Computed values

Cd₂MgP₂ (P-3m1, trigonal) by HSE06 with spin-orbit coupling where it matters => effective mass of electrons 0.22 m₀
O₂Sb₂Sr₅ (Ima2, orthorhombic) by HSE06 with spin-orbit coupling where it matters, over all directions => effective mass of electrons 0.39 m₀
Hf3TeSe5 (P31m) by r2SCAN+rVV10, without spin-orbit coupling, over all directions => effective mass of electrons 0.50 m₀
Ca3HfSn2N6 (P-3m1) by HSE06 with spin-orbit coupling where it matters, over all directions => effective mass of electrons 0.63 m₀
Ag₂BaGeS₄ (I222, orthorhombic) by r2SCAN, without spin-orbit coupling, over all directions => effective mass of electrons 0.30 m₀
GaLiO₃Zn (Cmc2₁, orthorhombic) by DFT (r2SCAN) => effective mass of electrons 0.34 m₀
Be₄P₂Se₃Si₃ (P-4m2, tetragonal) by HSE06 with spin-orbit coupling where it matters, over all directions => effective mass of electrons 0.33 m₀
AlSiTe (R-3m) by HSE06 with spin-orbit coupling where it matters, over all directions => effective mass of electrons 0.67 m₀
NaPZn (P4/nmm, tetragonal) by HSE06 with spin-orbit coupling where it matters => effective mass of electrons 0.28 m₀
antifluorite Li₂S (Fm-3m, cubic) by r2SCAN, without spin-orbit coupling, over all directions => effective mass of electrons 0.40 m₀
tetragonal OSZr by HSE06 with spin-orbit coupling where it matters, over all directions => effective mass of electrons 0.40 m₀
AsSe₂Te (P1, triclinic) by HSE06 with spin-orbit coupling where it matters, over all directions => effective mass of electrons 0.29 m₀
Hf₃O₈Pb (P2, monoclinic) by DFT (r2SCAN) => effective mass of electrons 1.43 m₀
O₇Y₂Zr₂ (Fd-3m, cubic) by r2SCAN, without spin-orbit coupling, over all directions => effective mass of electrons 0.82 m₀
Sb₂SeSr₄ (I-42d, tetragonal), carriers: both by HSE06 with spin-orbit coupling where it matters => effective mass of electrons 0.35 m₀
Hg₃I₄Te (Cc, monoclinic) by HSE06 with spin-orbit coupling where it matters, over all directions => effective mass of electrons 0.30 m₀